Compound & System & Method & Remark & Result \\
\hline
fluorinated rutile SnO2(110), with 4.7 terminal F and 4.7 bridging F per nm² & recoil ejection of F from the surface, one trajectory with 4.687 eV imparted along the outward normal to the topmost atom, F, held to the surface by 1 F-Sn bond, 1.29 nm² surface cell at 0 K & r2SCAN molecular dynamics & - & upward displacement of the F atom at 8.31 fs 0.53 Å; upward displacement of the F atom at 19.38 fs 1.06 Å; upward displacement of the F atom at 35.59 fs 1.57 Å; upward displacement of the F atom at 56.59 fs 2.04 Å \\
TiN(100) after 2.8 per nm² N-to-3 F replacements on the bare surface & recoil ejection of F from the surface, F atom 2.13 Å below the topmost atom, with 4 F-Ti bonds to the surface, 7.93 eV recoil along the outward surface normal, 0.71 nm² cell, 0 K, single trajectory & r2SCAN molecular dynamics & the fragment may still share charge with the slab where its flight was stopped & upward displacement of the F atom at 54.36 fs 3.58 Å; upward displacement of the F atom at 65.52 fs 4.07 Å \\